Calculated properties

[DFT (LDA)] MoSeTe [P6_3mc], freestanding sheet, 1-layer (remark: doubtful): ionization potential = 5.1 eV